Simulation summary

* CaMnN (P42/mmc): DFT (r2SCAN) volume 16.1 Å³ per atom
* rutile-type iridium(IV) oxide: r2SCANh net moment 0.28 μB per atom
* La2NiCuZn2 (Pmc2_1): DFT-PBE volume 20.5 Å³ per atom
* Ba3TiTc2O9 (Amm2): r2SCAN+U net moment 0.00 μB per atom